Calculated properties

compound; space group; theory; result
AgCa₄Cd₃; #166; r²SCAN; "mean Bader basin volume (Ca) 15.8 Å³; mean Bader basin volume (Ag) 37.7 Å³; mean Bader basin volume (Cd) 38.7 Å³"
RuTa₈W₂; #12; r²SCAN; "mean Bader basin volume (Ta) 16.2 Å³; mean Bader basin volume (W) 19.4 Å³; mean Bader basin volume (Ru) 19.9 Å³"
Ca₂Mg₅N₂P₃; #139; r²SCAN; "mean Bader basin volume (Ca) 13.6 Å³; mean Bader basin volume (Mg) 5.5 Å³; mean Bader basin volume (P) 36.3 Å³; mean Bader basin volume (N) 18.5 Å³"
CuRh₂Sb; #225; r²SCAN; "mean Bader basin volume (Rh) 15.9 Å³; mean Bader basin volume (Cu) 10.9 Å³; mean Bader basin volume (Sb) 15.8 Å³"
As₃NiSr₂; #69; r²SCAN; "mean Bader basin volume (Sr) 19.3 Å³; mean Bader basin volume (Ni) 18.5 Å³; mean Bader basin volume (As) 28.7 Å³"
CrF₆In; #148; r²SCAN+U; "mean Bader basin volume (In) 11.1 Å³; mean Bader basin volume (Cr) 7.4 Å³; mean Bader basin volume (F) 14.3 Å³"
BaCd; #221; r²SCAN; "mean Bader basin volume (Ba) 32.5 Å³; mean Bader basin volume (Cd) 43.7 Å³"
Ca₈PtSn₂; #12; r²SCAN; "mean Bader basin volume (Ca) 18.4 Å³; mean Bader basin volume (Pt) 67.4 Å³; mean Bader basin volume (Sn) 62.7 Å³"
half-Heusler RhSbTh; -; r²SCAN+rVV10; "mean Bader basin volume (Th) 23.1 Å³; mean Bader basin volume (Rh) 22.1 Å³; mean Bader basin volume (Sb) 29.3 Å³"
AlHfMoTi; #99; r²SCAN; "mean Bader basin volume (Hf) 16.0 Å³; mean Bader basin volume (Ti) 11.5 Å³; mean Bader basin volume (Mo) 22.1 Å³; mean Bader basin volume (Al) 19.9 Å³"
sanbornite (BaO₅Si₂); -; r²SCAN; "mean Bader basin volume (Ba) 27.0 Å³; mean Bader basin volume (Si) 2.8 Å³; mean Bader basin volume (O) 17.9 Å³"
CuIn₆Rh₅; #10; r²SCAN; "mean Bader basin volume (Rh) 18.2 Å³; mean Bader basin volume (Cu) 13.8 Å³; mean Bader basin volume (In) 15.5 Å³"
Cu₄LaP₃; #123; r²SCAN; "mean Bader basin volume (La) 21.1 Å³; mean Bader basin volume (Cu) 12.1 Å³; mean Bader basin volume (P) 19.0 Å³"
Mn3Fe2Sn(PO4)6; P1; r²SCAN+U; "mean Bader basin volume (Mn) 7.3 Å³; mean Bader basin volume (Fe) 11.2 Å³; mean Bader basin volume (Sn) 9.6 Å³; mean Bader basin volume (P) 2.8 Å³; mean Bader basin volume (O) 15.1 Å³"
InLa₂Pd₄Sn₃; #115; r²SCAN; "mean Bader basin volume (La) 23.6 Å³; mean Bader basin volume (Pd) 22.8 Å³; mean Bader basin volume (In) 21.0 Å³; mean Bader basin volume (Sn) 22.7 Å³"
ordered Cs₀.₅Rb₀.₅S; #62; r²SCAN+rVV10; "mean Bader basin volume (Cs) 40.2 Å³; mean Bader basin volume (Rb) 29.3 Å³; mean Bader basin volume (S) 35.3 Å³"